{"compound": "substitutionally Si-doped Zn2SnO4 (P4122) (25% of Sn sites, 3.1×10²¹ cm⁻³)", "system": "non-SOC calculation, ordered array of neutral impurities, host at its undoped r2SCAN lattice constants", "method": "DFT (r2SCAN)", "remark": "not checked against measurements", "shift of the valence band edge on doping (aligned at the host's cores) [eV]": 0.079, "spectral weight kept by the valence band edge [%]": 92, "share of the valence band edge on Si [%]": 0.1, "shift of the conduction band edge on doping (aligned at the host's cores) [eV]": 0.089, "spectral weight kept by the conduction band edge [%]": 99, "share of the conduction band edge on Si [%]": 2.8}
{"compound": "cubic SrTiO3 (Pm-3m) with H at 4.17% of the O positions and a dopant density of 2.1 × 10²¹ /cm³", "system": "non-SOC calculation, ordered array of neutral impurities, host at its undoped r2SCAN lattice constants", "method": "TASK on r²SCAN geometries", "remark": "not checked against measurements", "shift of the valence band edge on doping (aligned at the host's cores) [eV]": -0.103, "spectral weight kept by the valence band edge [%]": 80, "share of the valence band edge on H [%]": 0.0, "shift of the conduction band edge on doping (aligned at the host's cores) [eV]": 0.181, "spectral weight kept by the conduction band edge [%]": 99, "share of the conduction band edge on H [%]": 0.0}
{"compound": "GaP (F-43m) with Te on 1.56% of the P sites (3.9×10²⁰ cm⁻³)", "system": "periodic array of neutral dopants, at the undoped r2SCAN lattice, no spin-orbit coupling", "method": "LAK on r²SCAN geometries", "remark": "not checked against measurements", "shift of the valence band edge on doping (aligned at the host's cores) [eV]": -0.015, "spectral weight kept by the valence band edge [%]": 99, "share of the valence band edge on Te [%]": 1.5, "shift of the conduction band edge on doping (aligned at the host's cores) [eV]": -0.038, "spectral weight kept by the conduction band edge [%]": 97, "share of the conduction band edge on Te [%]": 1.7}
{"compound": "GaAlAs2 (P-4m2) with a substitutional Be concentration of 3.4×10²⁰/cm³ (3.12% of Al lattice sites)", "system": "non-SOC calculation, ordered alloy host at its undoped r2SCAN lattice constants, periodic neutral impurity array", "method": "DFT (r2SCAN)", "remark": "not checked against measurements", "shift of the valence band edge on doping (aligned at the host's cores) [eV]": 0.044, "spectral weight kept by the valence band edge [%]": 98, "share of the valence band edge on Be [%]": 0.5, "shift of the conduction band edge on doping (aligned at the host's cores) [eV]": 0.021, "spectral weight kept by the conduction band edge [%]": 100, "share of the conduction band edge on Be [%]": 0.1}
{"compound": "BP:Si (F-43m, [Si] = 1.3×10²¹ cm⁻³, 3.12% of the B sublattice)", "system": "non-SOC calculation, ordered array of neutral impurities, host at its undoped r2SCAN lattice constants", "method": "LAK on r²SCAN geometries", "remark": "not checked against measurements", "shift of the valence band edge on doping (aligned at the host's cores) [eV]": -0.047, "spectral weight kept by the valence band edge [%]": 99, "share of the valence band edge on Si [%]": 1.2, "shift of the conduction band edge on doping (aligned at the host's cores) [eV]": -0.125, "spectral weight kept by the conduction band edge [%]": 99, "share of the conduction band edge on Si [%]": 3.4}
{"compound": "cubic ZnS (F-43m) with Ga at 6.25% of the Zn positions and a dopant density of 1.6 × 10²¹ /cm³", "system": "non-SOC calculation, ordered array of neutral impurities, host at its undoped r2SCAN lattice constants", "method": "TASK on r²SCAN geometries", "remark": "not checked against measurements", "shift of the valence band edge on doping (aligned at the host's cores) [eV]": -0.015, "spectral weight kept by the valence band edge [%]": 98, "share of the valence band edge on Ga [%]": 0.4, "spin splitting of the valence band edge (minority minus majority) [eV]": 0.029}
{"compound": "InGaZnO4 (R3m) with Re on 11.1% of the In sites (1.4×10²¹ cm⁻³)", "system": "crystal with Ga and Zn in separate layers, periodic array of neutral dopants, at the undoped r2SCAN lattice, no spin-orbit coupling", "method": "LAK on r²SCAN geometries", "remark": "not checked against measurements", "shift of the valence band edge on doping (aligned at the host's cores) [eV]": 0.005, "spectral weight kept by the valence band edge [%]": 97, "share of the valence band edge on Re [%]": 0.3, "spin splitting of the valence band edge (minority minus majority) [eV]": 0.007, "shift of the conduction band edge on doping (aligned at the host's cores) [eV]": 0.032, "spectral weight kept by the conduction band edge [%]": 99}
{"compound": "rutile GeO2 (P42/mnm) with Zr on 6.25% of the Ge sites (2.2×10²¹ cm⁻³)", "system": "periodic array of neutral dopants, at the undoped r2SCAN lattice, no spin-orbit coupling", "method": "LAK on r²SCAN geometries", "remark": "not checked against measurements", "shift of the valence band edge on doping (aligned at the host's cores) [eV]": -0.016, "spectral weight kept by the valence band edge [%]": 98, "share of the valence band edge on Zr [%]": 0.1, "shift of the conduction band edge on doping (aligned at the host's cores) [eV]": 0.328, "spectral weight kept by the conduction band edge [%]": 88, "share of the conduction band edge on Zr [%]": 0.5}
{"compound": "Si3Ge (P-4m2) with a substitutional S concentration of 7.5×10²⁰/cm³ (6.25% of Ge lattice sites)", "system": "non-SOC calculation, ordered alloy host at its undoped r2SCAN lattice constants, periodic neutral impurity array", "method": "HSE06 on r²SCAN geometries", "remark": "not checked against measurements; its carriers are neither clearly free nor bound", "shift of the valence band edge on doping (aligned at the host's cores) [eV]": -0.104, "spectral weight kept by the valence band edge [%]": 96, "share of the valence band edge on S [%]": 1.6}
{"compound": "InAlP2 (P-4m2) with Si on 6.25% of the Al sites (6.8×10²⁰ cm⁻³)", "system": "ordered alloy, periodic array of neutral dopants, at the undoped r2SCAN lattice, no spin-orbit coupling", "method": "DFT (r2SCAN)", "remark": "not checked against measurements", "shift of the valence band edge on doping (aligned at the host's cores) [eV]": -0.029, "spectral weight kept by the valence band edge [%]": 99, "share of the valence band edge on Si [%]": 0.3, "shift of the conduction band edge on doping (aligned at the host's cores) [eV]": -0.050, "spectral weight kept by the conduction band edge [%]": 98, "share of the conduction band edge on Si [%]": 3.0}
{"compound": "hafnium-doped GeO2 in the rutile (P42/mnm) structure (Hf on 4.17% of Ge sites, 1.5×10²¹ Hf atoms per cm³)", "system": "non-SOC calculation, ordered array of neutral impurities, host at its undoped r2SCAN lattice constants", "method": "TASK on r²SCAN geometries", "remark": "not checked against measurements", "shift of the valence band edge on doping (aligned at the host's cores) [eV]": -0.017, "spectral weight kept by the valence band edge [%]": 99, "share of the valence band edge on Hf [%]": 0.0, "shift of the conduction band edge on doping (aligned at the host's cores) [eV]": 0.203, "spectral weight kept by the conduction band edge [%]": 94, "share of the conduction band edge on Hf [%]": 0.5}
{"compound": "Be-substituted BP (F-43m, 1.56% Be occupancy on the B site, 6.7×10²⁰ cm⁻³)", "system": "non-SOC calculation, ordered array of neutral impurities, host at its undoped r2SCAN lattice constants", "method": "HSE06 on r²SCAN geometries", "remark": "not checked against measurements", "shift of the valence band edge on doping (aligned at the host's cores) [eV]": 0.135, "spectral weight kept by the valence band edge [%]": 93, "share of the valence band edge on Be [%]": 2.2, "shift of the conduction band edge on doping (aligned at the host's cores) [eV]": 0.044, "spectral weight kept by the conduction band edge [%]": 99, "share of the conduction band edge on Be [%]": 0.4}
{"compound": "γ-InSe (R3m) with 3.12 at.% of the Se sublattice occupied by Cl (5.3×10^20 cm^-3)", "system": "bulk layered host, neutral dopant superlattice, site next to 3 In on the +z side of its layer, pristine r2SCAN+rVV10 lattice constants, without spin-orbit coupling", "method": "r²SCAN on r²SCAN+rVV10 geometries", "remark": "not checked against measurements", "shift of the valence band edge on doping (aligned at the host's cores) [eV]": -0.055, "spectral weight kept by the valence band edge [%]": 97, "share of the valence band edge on Cl [%]": 0.6, "shift of the conduction band edge on doping (aligned at the host's cores) [eV]": -0.084, "spectral weight kept by the conduction band edge [%]": 97, "share of the conduction band edge on Cl [%]": 1.4}
{"compound": "hexagonal ZnO (P63mc) in which Ta substitutes for 1.39% of the Zn (dopant concentration 5.9×10²⁰ cm⁻³)", "system": "ordered neutral dopants, r2SCAN lattice parameters of the pristine host, site symmetry 3m, spin-orbit coupling neglected", "method": "DFT (r2SCAN)", "remark": "not checked against measurements; another form is close in energy, and other methods may prefer it", "shift of the valence band edge on doping (aligned at the host's cores) [eV]": -0.021, "spectral weight kept by the valence band edge [%]": 89, "share of the valence band edge on Ta [%]": 0.0}
{"compound": "anatase TiO2 (I41/amd) containing 1.8×10²¹ cm⁻³ substitutional Ge on Ti sites (6.25% site fraction)", "system": "non-SOC calculation, ordered array of neutral impurities, host at its undoped r2SCAN lattice constants", "method": "LAK on r²SCAN geometries", "remark": "not checked against measurements", "shift of the valence band edge on doping (aligned at the host's cores) [eV]": 0.020, "spectral weight kept by the valence band edge [%]": 99, "share of the valence band edge on Ge [%]": 0.0, "shift of the conduction band edge on doping (aligned at the host's cores) [eV]": 0.071, "spectral weight kept by the conduction band edge [%]": 89, "share of the conduction band edge on Ge [%]": 0.0}
{"compound": "4H-SiC (space group P6₃mc) in which Mg replaces 2.78% of the C atoms (1.3×10²¹ cm⁻³)", "system": "periodic array of neutral dopants, site beside 4 Si (quasi-cubic), at the undoped r2SCAN lattice, site symmetry 1, no spin-orbit coupling", "method": "HSE06 on r²SCAN geometries", "remark": "not checked against measurements; another form is close in energy, and other methods may prefer it", "shift of the valence band edge on doping (aligned at the host's cores) [eV]": -0.132, "spectral weight kept by the valence band edge [%]": 87, "share of the valence band edge on Mg [%]": 0.2, "shift of the conduction band edge on doping (aligned at the host's cores) [eV]": 0.169, "spectral weight kept by the conduction band edge [%]": 64, "share of the conduction band edge on Mg [%]": 1.9}
{"compound": "3C-SiC crystal (F-43m) with 3.0×10²¹ beryllium atoms per cubic centimeter incorporated on 6.25% of its silicon sites", "system": "ordered neutral dopants, r2SCAN lattice parameters of the pristine host, site symmetry -43m, spin-orbit coupling neglected", "method": "TASK on r²SCAN geometries", "remark": "not checked against measurements; another form is close in energy, and other methods may prefer it", "shift of the valence band edge on doping (aligned at the host's cores) [eV]": 0.347, "spectral weight kept by the valence band edge [%]": 83, "share of the valence band edge on Be [%]": 4.0, "spin splitting of the valence band edge (minority minus majority) [eV]": 0.093, "shift of the conduction band edge on doping (aligned at the host's cores) [eV]": 0.323, "spectral weight kept by the conduction band edge [%]": 99}
{"compound": "H-doped α-Ga2O3 (space group R-3c), 1.04% H on the O sublattice, 6.5×10²⁰ cm⁻³", "system": "non-SOC calculation, ordered array of neutral impurities, host at its undoped r2SCAN lattice constants", "method": "LAK on r²SCAN geometries", "remark": "not checked against measurements", "shift of the valence band edge on doping (aligned at the host's cores) [eV]": -0.018, "spectral weight kept by the valence band edge [%]": 96, "share of the valence band edge on H [%]": 0.0, "shift of the conduction band edge on doping (aligned at the host's cores) [eV]": 0.066, "spectral weight kept by the conduction band edge [%]": 97, "share of the conduction band edge on H [%]": 0.7}
{"compound": "Si-substituted GaP (F-43m, 1.56% Si occupancy on the P site, 3.9×10²⁰ cm⁻³)", "system": "non-SOC calculation, ordered array of neutral impurities, host at its undoped r2SCAN lattice constants", "method": "DFT (r2SCAN)", "remark": "not checked against measurements", "shift of the valence band edge on doping (aligned at the host's cores) [eV]": 0.114, "spectral weight kept by the valence band edge [%]": 85, "share of the valence band edge on Si [%]": 4.9, "shift of the conduction band edge on doping (aligned at the host's cores) [eV]": 0.021, "spectral weight kept by the conduction band edge [%]": 99, "share of the conduction band edge on Si [%]": 0.3}
{"compound": "BAs (F-43m) with Si on 1.56% of the As sites (5.7×10²⁰ cm⁻³)", "system": "periodic array of neutral dopants, at the undoped r2SCAN lattice, no spin-orbit coupling", "method": "DFT (r2SCAN)", "remark": "not checked against measurements", "shift of the valence band edge on doping (aligned at the host's cores) [eV]": 0.072, "spectral weight kept by the valence band edge [%]": 98, "share of the valence band edge on Si [%]": 1.7, "shift of the conduction band edge on doping (aligned at the host's cores) [eV]": 0.034, "spectral weight kept by the conduction band edge [%]": 100, "share of the conduction band edge on Si [%]": 0.4}
{"compound": "InN (space group P63mc) doped with 2.0×10²¹ cm⁻³ Se (6.25% of the N sublattice)", "system": "non-SOC calculation, ordered array of neutral impurities, host at its undoped r2SCAN lattice constants", "method": "LAK on r²SCAN geometries", "remark": "not checked against measurements", "shift of the valence band edge on doping (aligned at the host's cores) [eV]": -0.064, "spectral weight kept by the valence band edge [%]": 93, "share of the valence band edge on Se [%]": 2.8, "shift of the conduction band edge on doping (aligned at the host's cores) [eV]": -0.054, "spectral weight kept by the conduction band edge [%]": 94, "share of the conduction band edge on Se [%]": 1.4}
{"compound": "GaN (space group P63mc) doped with 2.7×10²¹ cm⁻³ Sc (6.25% of the Ga sublattice)", "system": "non-SOC calculation, ordered array of neutral impurities, host at its undoped r2SCAN lattice constants", "method": "HSE06 on r²SCAN geometries", "remark": "not checked against measurements", "shift of the valence band edge on doping (aligned at the host's cores) [eV]": -0.099, "spectral weight kept by the valence band edge [%]": 91, "share of the valence band edge on Sc [%]": 1.0, "shift of the conduction band edge on doping (aligned at the host's cores) [eV]": 0.099, "spectral weight kept by the conduction band edge [%]": 96, "share of the conduction band edge on Sc [%]": 0.7}
{"compound": "HfS2 in space group P-3m1 doped to 1.7×10²¹ cm⁻³ with Re on the Hf sublattice (11.1% of sites)", "system": "bulk layered compound, periodic impurities in the neutral charge state, lattice vectors from r2SCAN+rVV10 before doping, SOC off", "method": "TASK on r²SCAN+rVV10 geometries", "remark": "not checked against measurements", "shift of the valence band edge on doping (aligned at the host's cores) [eV]": 0.005, "spectral weight kept by the valence band edge [%]": 96, "share of the valence band edge on Re [%]": 0.9, "spin splitting of the valence band edge (minority minus majority) [eV]": 0.018, "shift of the conduction band edge on doping (aligned at the host's cores) [eV]": -0.012, "spectral weight kept by the conduction band edge [%]": 76}
{"compound": "Zn2SnO4 (P4122) with W on 6.25% of the Sn sites (7.7×10²⁰ cm⁻³)", "system": "periodic array of neutral dopants, at the undoped r2SCAN lattice, no spin-orbit coupling", "method": "TASK on r²SCAN geometries", "remark": "not checked against measurements; dopant states pin the Fermi level, so the carrier count is an estimate", "shift of the valence band edge on doping (aligned at the host's cores) [eV]": -0.019, "spectral weight kept by the valence band edge [%]": 98, "share of the valence band edge on W [%]": 0.1, "spin splitting of the valence band edge (minority minus majority) [eV]": 0.003, "shift of the conduction band edge on doping (aligned at the host's cores) [eV]": 0.054, "spectral weight kept by the conduction band edge [%]": 70}